Calculated properties

With r²SCAN, we obtain for hexagonal Sr1 Zn2 [P6/mmm] a D_calc of 4.82 g/cm3, a cohesion energy of 1.83 eV/atom and a N(EF) of 0.699 per eV per atom.
With r²SCAN, we obtain for PtTi3N2 [P63/mmc] a D_calc of 8.72 g/cm3, an energy relative to competing phases of 52 meV/atom, a cohesion energy of 6.47 eV/atom and a N(EF) of 0.43 per eV per atom.
Calculations on orthorhombic Ba2 Mg1 Te3 [Pnma] with r²SCAN yield a D_calc of 4.97 g/cm3, an energy relative to competing phases of 6 meV/atom and a cohesion energy of 3.86 eV/atom.
Calculations on cubic Ca1 Rh4 Y1 [F-43m] with r²SCAN yield a D_calc of 8.52 g/cm3, an energy relative to competing phases of -6 meV/atom, a cohesion energy of 5.29 eV/atom and a N(EF) of 0.66 per eV per atom.